Calculations on the reaction Hf* + DME(g) → Hf(DME)* (DME = 1,2-dimethoxyethane) at a top Hf atom (originally bonded to 4 O and 3 Cl) on HfO2(-111) (monoclinic, chlorinated surface, 9.2 Cl/nm²) (A = 1.31 nm² per surface cell) with RPBE//r2SCAN+rVV10 (remark: not checked against measurements; includes the strain of a crowded layer; may include a rearrangement of the surface) yield a ΔE_rxn for the ligand-uptake step of -2.80 eV.
Calculations on the reaction Zr(acac)* + F* + Sn(acac)2(g) → Zr(acac)2* + SnF(acac)(g) at the added Zr atom (originally bonded to 6 F) on β-ZrF4(100) decorated with a single ZrF4 unit (A = 1.54 nm² per surface cell) with r2SCAN+rVV10 (remark: not checked against measurements) yield a ΔE_rxn for the ligand-uptake step of -0.75 eV.
With ωB97M-V//r2SCAN+rVV10, we obtain for the reaction In* + pyridine(g) → In(py)* (py = pyridine) at a top In atom (originally bonded to 3 O and 3 F) on fluorinated (111)-oriented slab of bixbyite In2O3 with 3.4 × 10¹⁴ fluorine atoms per cm² (A = 1.78 nm² per surface cell) (remark: not checked against measurements; a state may be metastable) a ΔE_rxn for the ligand-uptake step of -0.74 eV.
With rev-vdW-DF2//r2SCAN+rVV10, we obtain for the reaction Al* + HCOOH(g) → Al(HCOO)* + H* (on O) at a top Al atom (originally bonded to 3 O) on clean (0001)-oriented α-Al2O3 slab (A = 1.37 nm² per surface cell) (remark: not checked against measurements) a ΔE_rxn for the ligand-uptake step of -2.30 eV.
With RPBE//r2SCAN+rVV10, we obtain for the reaction AlI2* + F* + SiI4(g) → AlI3* + SiFI3(g) at the added Al atom (originally bonded to 5 F) on α-AlF3(01-12) with one added AlF3 unit (1.92 nm² cell) (remark: not checked against measurements; a state may be metastable) a ΔE_rxn for the ligand-uptake step of 0.16 eV.
With rev-vdW-DF2//r2SCAN+rVV10, we obtain for the reaction Y* + F* + CH3OH(g) → Y(OCH3)* + HF(g) at a top Y atom (originally bonded to 8 F) on YF3 surface with (010) orientation (A = 1.66 nm² per surface cell) (remark: not checked against measurements) a ΔE_rxn for the ligand-uptake step of 0.50 eV.
Calculations on the reaction Ga(C2H5)* + F* + C2H6(g) → Ga(C2H5)2* + HF(g) at a top Ga atom (originally bonded to 3 F and 2 O) on fluorinated β-Ga2O3(010) with 11.6 F/nm² (A = 1.37 nm² per surface cell) with RPBE//r2SCAN+rVV10 (remark: not checked against measurements; a state may be metastable; the surface is metastable, as it has a lower form) yield a ΔE_rxn for the ligand-uptake step of 1.64 eV.
With RPBE//r2SCAN+rVV10, we obtain for the reaction Zr* + TMEDA(g) → Zr(TMEDA)* (TMEDA = tetramethylethylenediamine) at the added Zr atom (originally bonded to 6 F) on β-ZrF4(100) decorated with a single ZrF4 unit (A = 1.54 nm² per surface cell) (remark: not checked against measurements) a ΔE_rxn for the ligand-uptake step of -0.46 eV.
With rev-vdW-DF2//r2SCAN+rVV10, we obtain for the reaction Zn(OH)* + F* + H2O(g) → Zn(OH)2* + HF(g) at a top Zn atom (originally bonded to 4 F and 1 O) on fluorinated wz-ZnO(10-10), 11.9 F nm⁻² (A = 1.34 nm² per surface cell) (remark: not checked against measurements; the surface is metastable, as it has a lower form) a ΔE_rxn for the ligand-uptake step of 0.07 eV.
Calculations on the reaction Hf* + F* + SiCl4(g) → HfCl* + SiFCl3(g) at the added Hf atom (originally bonded to 6 F) on HfF4(100) plus one HfF4 unit (A = 1.52 nm² per surface cell) with rev-vdW-DF2//r2SCAN+rVV10 (remark: not checked against measurements) yield a ΔE_rxn for the ligand-uptake step of -0.21 eV.
Calculations on the reaction Hf(HCOO)2* + F* + HCOOH(g) → Hf(HCOO)3* + HF(g) at a top Hf atom (originally bonded to already come out onto the surface, 6.3 Å from its site, and has 6 F) on HfO2(-111) (monoclinic, fluorinated surface, 18.3 F/nm²) (1.31 nm² supercell with the surface rebuilt) with r2SCAN+rVV10 (remark: not checked against measurements; the surface has many rebuilt forms, and lower ones may exist; the surface is metastable, as it has a lower form) yield a ΔE_rxn for the ligand-uptake step of -0.05 eV.
With HSE06-D3(BJ)//r2SCAN+rVV10, we obtain for the reaction Sn(CH3)3* + F* + Al(CH3)3(g) → Sn(CH3)4* + AlF(CH3)2(g) at a top Sn atom (originally bonded to 6 F) on SnF4 surface with (001) orientation (A = 1.65 nm² per surface cell) (remark: not checked against measurements; a state is an ion pair, not a neutral adsorbed molecule; a state may be metastable) a ΔE_rxn for the ligand-uptake step of -0.87 eV.
Calculations on the reaction Ga(CH3)2* + F* + CH4(g) → Ga(CH3)3* + HF(g) at a top Ga atom (originally bonded to 3 N and 3 F) on GaN(0001), with three F for every four top Ga atoms (A = 1.40 nm² per surface cell) with HSE06-D3(BJ)//r2SCAN+rVV10 (remark: not checked against measurements; a state may be metastable; the polar slab has an unscreened field) yield a ΔE_rxn for the ligand-uptake step of 1.65 eV.
With RPBE//r2SCAN+rVV10, we obtain for the reaction Ga* + F* + Hacac(g) → Ga(acac)* + HF(g) at a top Ga atom (originally bonded to 5 F) on amorphous-phase GaF3 (A = 1.39 nm² per surface cell) (remark: not checked against measurements; one site of one small amorphous model) a ΔE_rxn for the ligand-uptake step of -0.29 eV.
Calculations on the reaction Zn* + F* + CH4(g) → Zn(CH3)* + HF(g) at a top Zn atom (originally bonded to 5 F) on ZnF2 surface with (110) orientation (A = 1.65 nm² per surface cell) with r2SCAN+rVV10 (remark: not checked against measurements) yield a ΔE_rxn for the ligand-uptake step of 2.20 eV.
With rev-vdW-DF2//r2SCAN+rVV10, we obtain for the reaction Mg* + Hhfac(g) → Mg(hfac)* + H* (on O) at a top Mg atom (originally bonded to 5 O) on bare MgO(100) (1.41 nm² cell) (remark: not checked against measurements) a ΔE_rxn for the ligand-uptake step of -1.67 eV.
Calculations on the reaction Al* + F* + Hacac(g) → Al(acac)* + HF(g) at a top Al atom (originally bonded to 4 F and 2 O) on amorphous-phase AlOF (1.39 nm² supercell with the surface rebuilt) with RPBE//r2SCAN+rVV10 (remark: not checked against measurements; one site of one small amorphous model) yield a ΔE_rxn for the ligand-uptake step of -0.04 eV.
Calculations on the reaction In* + F* + SiI4(g) → InI* + SiFI3(g) at a top In atom (originally bonded to 6 F) on InF3(01-12) (1.17 nm² cell) with rev-vdW-DF2//r2SCAN+rVV10 (remark: not checked against measurements) yield a ΔE_rxn for the ligand-uptake step of -1.15 eV.
With HSE06-D3(BJ)//r2SCAN+rVV10, we obtain for the reaction Sn* + Htfac(g) → Sn(tfac)* + H* (on O) (tfac = trifluoroacetylacetonate) at a top Sn atom (originally bonded to 5 O) on bare (110) surface of rutile SnO2 (A = 1.29 nm² per surface cell) (remark: not checked against measurements; sensitive to the slab's thickness) a ΔE_rxn for the ligand-uptake step of -3.07 eV.
With HSE06-D3(BJ)//r2SCAN+rVV10, we obtain for the reaction Mg* + F* + HI(g) → MgI* + HF(g) at a top Mg atom (originally bonded to 5 F) on MgF2 surface with (110) orientation (A = 1.58 nm² per surface cell) (remark: not checked against measurements) a ΔE_rxn for the ligand-uptake step of 0.31 eV.
Calculations on the reaction Cu* + CH3COOH(g) → Cu(CH3COO)* + 0.5 H2(g) at the added Cu atom (originally bonded to 3 Cu) on Cu(111) with a single adatom (A = 1.37 nm² per surface cell) with r2SCAN+rVV10 (remark: not checked against measurements) yield a ΔE_rxn for the ligand-uptake step of -1.21 eV.
Calculations on the reaction Zn(N2H4)* + N2H4(g) → Zn(N2H4)2* at a top Zn atom (originally bonded to 4 Cl) on δ-ZnCl2(100) (1.82 nm² cell) with r2SCAN+rVV10 (remark: not checked against measurements) yield a ΔE_rxn for the ligand-uptake step of -1.41 eV.
Calculations on the reaction Zr* + F* + Zn(C2H5)2(g) → Zr(C2H5)* + ZnF(C2H5)(g) at a top Zr atom (originally bonded to already come out onto the surface, 6.4 Å from its site, and has 6 F) on ZrO2(-111) (monoclinic, fluorinated surface, 18.0 F/nm²) (1.33 nm² supercell with the surface rebuilt) with HSE06-D3(BJ)//r2SCAN+rVV10 (remark: not checked against measurements; includes a rearrangement of the surface; the surface has many rebuilt forms, and lower ones may exist; the surface is metastable, as it has a lower form) yield a ΔE_rxn for the ligand-uptake step of 1.20 eV.